Simulation summary

## AuBi (P6_3/mmc, hexagonal), (10-10)-oriented surface, slab thickness = 4.0 Å
DFT-PBEsol results
remark: doubtful
WF: 3.7 eV

## Cr2RuV3 (P4/mmm, tetragonal), (101)-oriented surface, slab thickness = 11.0 Å
r²SCAN+rVV10 results
WF: 4.0 eV

## LaPd8In2 (P-1), (010) surface, 6.2 Å film
N12 results
WF: 4.3 eV

## MoW2 (I4/mmm, tetragonal), (110)-oriented surface, slab thickness = 11.1 Å
DFT-r2SCAN results
WF: 4.7 eV

## As2HfNi (Pnma, orthorhombic), (001)-oriented surface, slab thickness = 13.0 Å
DFT (LDA) results
WF: 5.0 eV

## AlCo2CuPt4 (Cm, monoclinic), (010)-oriented surface, slab thickness = 4.1 Å
DFT-r2SCAN results
WF: 4.8 eV

## Hf2Pt2AlSb (I-42d), (110) surface, 8.8 Å film
vdW-DF-cx results
WF: 3.8 eV

## CuGa2Pd3 (Ibam, orthorhombic), (010)-oriented surface, slab thickness = 19.7 Å
DFT-HSE06 results
WF: 4.7 eV